DFT results

Crystal & Case & Theory & Remark & Domain wall energy (negative if stripe domains are favored) [meV/Å] & Wall width (steepest-slope definition, between rows) [angstrom] & Ratio of the peak polar displacement between domain walls to that of the monodomain layer \\
\hline
neutral 180° domain wall in SnS-type monolayer PbGeTe2 with Ge and Te on top and Pb and Te at the bottom & wall initially placed between two atomic rows, two walls per 10-cell supercell & r2SCAN+rVV10 & not checked against measurements; the wall may be at a saddle, and functionals differ widely & 51.88 & 3.7 & 1.1 \\